Calculated properties

r2SCAN-D4//ωB97X-D3(BJ) run on appearance of Cl⁺ from gaseous TiH3Cl under electron impact (co-products: TiH3 + 2 e⁻) (remark: not checked against measurements) finished: 0 K thermochemical limit for the reaction = 17.72 eV
scalar-relativistic Hartree-Fock run on neutral Si atom interacting with a neutral Cu atom in vacuum, lowest potential curve found, separated-atom asymptote set to zero (remark: not checked against measurements) finished: two-body interaction energy at 1.8 Å separation = 1.073 eV, two-body interaction energy at 2 Å separation = -0.083 eV
rev-vdW-DF2 run on IrI on the Si-terminated IrSi(011) surface (axes b < a < c) finished: shortest Ir–Si bond length between adsorbate and surface = 2.24 Å, shortest bond from adsorbate Ir to surface Ir = 2.63 Å, shortest I–Ir bond length between adsorbate and surface = 3.20 Å, adsorbate Ir–I bond length = 2.59 Å
PBE0-D3(BJ)/SMD//B3LYP-D4 run on the aqueous cleavage of the Si-Si bond of Si(SiH3)2(OH)-SiH3 (a cluster model of silicon) by two HF, 3 further explicit waters, etchant at 1 mol/L, its parts already together, associative path (remark: this method missed its lab check; in ωB97M-V/SMD it lies below a neighboring minimum, so is no barrier from that side) finished: ΔG(separated reactants → TS3) at 25 °C with 2 H transfers in TS3 = 87.9 kJ mol⁻¹